DFT results

yttrium indium nitride YInN2 in Pmmn | PET-OMAD-S (machine-learned potential) | energy relative to the Cmmm ordering: -20.34 meV atom⁻¹
intermetallic NbW in R-3m | PET-OMAD-S (machine-learned potential) | energy relative to the Cmmm ordering: 0.776 meV atom⁻¹
SnGe2SiO8 in Imm2 | PBE (remark: doubtful: it includes the strain energy of another functional's geometry) | energy relative to the Cmmm ordering: 6.624 meV atom⁻¹
lanthanum scandium nitride LaSc3N4 in Pm-3m, ordered Imma structure with 50% unlike-atom pairs | PBE | energy relative to the Cmmm ordering: 102.9 meV atom⁻¹
TaMo in I41/amd | LDA (remark: doubtful: it includes the strain energy of another functional's geometry) | energy relative to the Cmmm ordering: 4.417 meV atom⁻¹
intermetallic TaW in I4_1/amd | EAM (force field) | energy relative to the Cmmm ordering: 0.216 meV atom⁻¹
ordered Mg0.5Zn0.5O in Ima2 | LDA | energy relative to the Cmmm ordering: -3.098 meV atom⁻¹
HfZr2TiN4 in Imma, Imma order with 62% unlike pairs | r2SCAN (remark: doubtful: it includes the strain energy of another functional's geometry) | energy relative to the Cmmm ordering: -8.855 meV atom⁻¹
W2TeO9 in Imma, ordered Imma structure with 44% unlike-atom pairs | PBE | energy relative to the Cmmm ordering: -8.700 meV atom⁻¹
ordered Sn0.25Si0.75O2 in Cmmm, Cmm2 ordering | rigid-ion Morse (force field) | energy relative to the Cmmm ordering: 0.000 meV atom⁻¹
titanium vanadium oxide TiV3O8 in Immm | PET-OMat-S (machine-learned potential) | energy relative to the Cmmm ordering: -1.467 meV atom⁻¹
B2 W0.5Mo0.5 | EAM (force field) | energy relative to the Cmmm ordering: 11.30 meV atom⁻¹
intermetallic TiNb in R-3m | PW91 (remark: doubtful: it includes the strain energy of another functional's geometry) | energy relative to the Cmmm ordering: 10.56 meV atom⁻¹